First-principles data

According to r²SCAN, CrMn2ZnN (space group P4/mmm) has an interband ε2 (3 eV) of 12 and an interband ε2 (5 eV) of 8.3.
According to r²SCAN, CaPd7Ge2 (space group I4/mmm) has an interband ε2 (0.5 eV) of 79, an interband ε2 (0.75 eV) of 51, an interband ε2 (1 eV) of 31, an interband ε2 (1.25 eV) of 20, an interband ε2 (1.5 eV) of 25 and an interband ε2 (2 eV) of 22.
According to r²SCAN, Ir3CuGa4 (space group I4/mmm) has an interband ε2 (3 eV) of 14 and an interband ε2 (5 eV) of 7.7.
At the r²SCAN level, BaMgAu4Zn2 (space group R-3m) shows an interband ε2 (0.5 eV) of 65, an interband ε2 (0.75 eV) of 52, an interband ε2 (1 eV) of 53, an interband ε2 (1.25 eV) of 36, an interband ε2 (1.5 eV) of 28 and an interband ε2 (2 eV) of 11.
At the r²SCAN level, Hf6AuAl2 (space group P-62m) shows an interband ε2 (3 eV) of 15 and an interband ε2 (5 eV) of 8.4.
According to r²SCAN, Sc2PdZn6 (space group C2/m) has an interband ε2 (0.5 eV) of 86, an interband ε2 (0.75 eV) of 72, an interband ε2 (1 eV) of 47, an interband ε2 (1.25 eV) of 33, an interband ε2 (1.5 eV) of 23 and an interband ε2 (2 eV) of 15.
According to r²SCAN, La4CO2S (space group P2/m) has an interband ε2 (3 eV) of 2.7 and an interband ε2 (5 eV) of 4.2.
At the r²SCAN level, CaRh2P2 (space group I4/mmm) shows an interband ε2 (3 eV) of 13 and an interband ε2 (5 eV) of 6.4.
According to r²SCAN, Co2CuGa3 (space group P4/mmm) has an interband ε2 (3 eV) of 14 and an interband ε2 (5 eV) of 14.
At the r²SCAN level, PdAg4Au4 (space group I4/mmm) shows an interband ε2 (0.5 eV) of 114, an interband ε2 (0.75 eV) of 41, an interband ε2 (1 eV) of 16, an interband ε2 (1.25 eV) of 9.5, an interband ε2 (1.5 eV) of 7.8 and an interband ε2 (2 eV) of 8.8.
According to r²SCAN, CuCoMn4S8 (space group F-43m) has an interband ε2 (0.5 eV) of 51, an interband ε2 (0.75 eV) of 22, an interband ε2 (1 eV) of 12, an interband ε2 (1.25 eV) of 8.9, an interband ε2 (1.5 eV) of 7.1 and an interband ε2 (2 eV) of 7.2.
According to r2SCAN+rVV10, K2CdSb2 (space group C2/m) has an interband ε2 (0.5 eV) of 3.5, an interband ε2 (0.75 eV) of 3.6, an interband ε2 (1 eV) of 4.3, an interband ε2 (1.25 eV) of 4.5, an interband ε2 (1.5 eV) of 6.8 and an interband ε2 (2 eV) of 7.3.
According to r²SCAN, TiWGe (space group Pnma) has an interband ε2 (0.5 eV) of 69, an interband ε2 (0.75 eV) of 42, an interband ε2 (1 eV) of 33, an interband ε2 (1.25 eV) of 28, an interband ε2 (1.5 eV) of 23 and an interband ε2 (2 eV) of 24.
According to r2SCAN+rVV10, Ag3Pt3Te8 (space group R-3m) has an interband ε2 (0.5 eV) of 22, an interband ε2 (0.75 eV) of 24, an interband ε2 (1 eV) of 16, an interband ε2 (1.25 eV) of 17, an interband ε2 (1.5 eV) of 15 and an interband ε2 (2 eV) of 15.
According to r²SCAN, MnRhGe (space group Ima2) has an interband ε2 (0.5 eV) of 30, an interband ε2 (0.75 eV) of 30, an interband ε2 (1 eV) of 32, an interband ε2 (1.25 eV) of 31, an interband ε2 (1.5 eV) of 25 and an interband ε2 (2 eV) of 18.
According to r²SCAN, Sc3RuC4 (space group Immm) has an interband ε2 (3 eV) of 14 and an interband ε2 (5 eV) of 8.0.
At the r²SCAN level, Ni5ZnTe (space group P4/mmm) shows an interband ε2 (0.5 eV) of 96, an interband ε2 (0.75 eV) of 113, an interband ε2 (1 eV) of 85, an interband ε2 (1.25 eV) of 55, an interband ε2 (1.5 eV) of 33 and an interband ε2 (2 eV) of 19.
At the r²SCAN level, Ni5AlSi2 (space group Pbam) shows an interband ε2 (3 eV) of 8.0 and an interband ε2 (5 eV) of 11.
At the r²SCAN level, Ag3Zn2 (space group C2/m) shows an interband ε2 (3 eV) of 7.6 and an interband ε2 (5 eV) of 3.4.
At the r²SCAN level, Tb5Ge3B (space group P63/mcm) shows an interband ε2 (3 eV) of 12 and an interband ε2 (5 eV) of 10.
At the r²SCAN level, NbCo2B2 (space group P21/m) shows an interband ε2 (3 eV) of 19 and an interband ε2 (5 eV) of 10.
At the r²SCAN level, HfPd5Zn (space group P4/mmm) shows an interband ε2 (3 eV) of 21 and an interband ε2 (5 eV) of 7.4.
At the r²SCAN level, FeCoGaSi (space group F-43m) shows an interband ε2 (0.5 eV) of 24, an interband ε2 (0.75 eV) of 22, an interband ε2 (1 eV) of 24, an interband ε2 (1.25 eV) of 25, an interband ε2 (1.5 eV) of 26 and an interband ε2 (2 eV) of 19.
At the r²SCAN level, Sr2Au3GaAl4 (space group P-4m2) shows an interband ε2 (0.5 eV) of 68, an interband ε2 (0.75 eV) of 34, an interband ε2 (1 eV) of 33, an interband ε2 (1.25 eV) of 22, an interband ε2 (1.5 eV) of 20 and an interband ε2 (2 eV) of 14.
At the r²SCAN level, hcp Au (space group P63/mmc) shows an interband ε2 (0.5 eV) of 0.05, an interband ε2 (0.75 eV) of 0.08, an interband ε2 (1 eV) of 0.19, an interband ε2 (1.25 eV) of 0.62, an interband ε2 (1.5 eV) of 0.93 and an interband ε2 (2 eV) of 2.5.
At the r²SCAN level, Pd2CuGa6 (space group P-3m1) shows an interband ε2 (3 eV) of 12 and an interband ε2 (5 eV) of 4.3.
According to r2SCAN+rVV10, La2CuBi4 (space group P-4m2) has an interband ε2 (3 eV) of 15 and an interband ε2 (5 eV) of 8.2.
At the r²SCAN level, La2Ni6Al (space group P-3m1) shows an interband ε2 (0.5 eV) of 39, an interband ε2 (0.75 eV) of 44, an interband ε2 (1 eV) of 42, an interband ε2 (1.25 eV) of 37, an interband ε2 (1.5 eV) of 32 and an interband ε2 (2 eV) of 23.
At the r²SCAN level, Mg6Pd16Si7 (space group Fm-3m) shows an interband ε2 (0.5 eV) of 100, an interband ε2 (0.75 eV) of 63, an interband ε2 (1 eV) of 60, an interband ε2 (1.25 eV) of 30, an interband ε2 (1.5 eV) of 23 and an interband ε2 (2 eV) of 15.
According to r²SCAN, Y2Zr3Si4 (space group P21/c) has an interband ε2 (0.5 eV) of 63, an interband ε2 (0.75 eV) of 39, an interband ε2 (1 eV) of 23, an interband ε2 (1.25 eV) of 15, an interband ε2 (1.5 eV) of 16 and an interband ε2 (2 eV) of 16.
At the r²SCAN level, ScHfCo2 (space group P4/mmm) shows an interband ε2 (0.5 eV) of 19, an interband ε2 (0.75 eV) of 6.1, an interband ε2 (1 eV) of 5.0, an interband ε2 (1.25 eV) of 9.3, an interband ε2 (1.5 eV) of 13 and an interband ε2 (2 eV) of 13.
At the r²SCAN level, Hf2ZnGa (space group Amm2) shows an interband ε2 (3 eV) of 9.2 and an interband ε2 (5 eV) of 11.